[HSE06] BaMgZn2 [Amm2, No. 38]: bulk modulus = 25 GPa
[rVV10] WZr2S3Se3 [P3m1]: bulk modulus = 40 GPa
[PBEsol] Rb2SiSe3 [P-1, No. 2]: bulk modulus = 14 GPa
[PBEsol] TaW3 [P4/nmm, No. 129]: bulk modulus = 293 GPa